Simulation summary

otherwise clean InP(110), reaction H2(g) + Cl* → H* + HCl(g) (exchange with a surface group; the molecule's H atom bonds to the surface group's Cl atom, and the rest of the molecule stays on the surface) at a surface In atom, a neighbouring P bears H, 1.47 nm² cell / r2SCAN+rVV10 (remark: the saddle covers only part of the step) / H-Cl distance at the transition state (a bond that the reaction forms): 2.95 Å / H-H distance at the transition state (a bond that the reaction breaks): 0.74 Å / In-Cl distance at the transition state (a bond that the reaction breaks): 2.68 Å / lower bound on the transition state's imaginary frequency: 43 cm-1
hydroxylated m-HfO2(-111) slab carrying 2.3 terminal OH and 2.3 bridging OH groups per square nanometre, reaction O-H* + AsCl3 → O-AsCl2* + HCl (first ligand exchange), 1.31 nm² cell / r2SCAN+rVV10 (remark: the reference surface relaxed to a lower form; the surface rearranged as it relaxed) / H-Cl distance at the transition state (a bond that the reaction forms): 1.52 Å / As-O distance at the transition state (a bond that the reaction forms): 1.73 Å / O-H distance at the transition state (a bond that the reaction breaks): 1.26 Å / As-Cl distance at the transition state (a bond that the reaction breaks): 2.91 Å / lower bound on the transition state's imaginary frequency: 362 cm-1